Calculated properties

PET-OMat-S (machine-learned potential) predicts that a (11-20) slab of Ni-Cu compound Ni2Cu5 (R-3m) (6.3 Å film) has an E_surf of 1.94 J m⁻².